- Ag₈CuSb₃ (P3m1, #156): DFT (PBEsol) calculated band-gap energy 0.00 eV
- LiBa₂AgP₂ (P-6m2, #187): HSE06 hybrid DFT calculated band-gap energy 1.12 eV
- Ta2Mn2FeAl (Cmcm): DFT (PBEsol) electronic DOS in a window of about ±0.4 eV centered on the Fermi energy 0.898 states/eV per atom, spin polarization near the Fermi level 36.78 %, G_VRH 116.6 GPa, Young's modulus (Voigt–Reuss–Hill average) 299.8 GPa, largest local magnetic moment (spin contribution) 1.492 Bohr magnetons, VRH Poisson's ratio 0.285
- Ga2SeS (P-3m1): PET-OMAD-S+D3(BJ) (machine-learned potential) lowest optical-branch frequency at the BZ center (negative for an imaginary mode) 25.09 cm^-1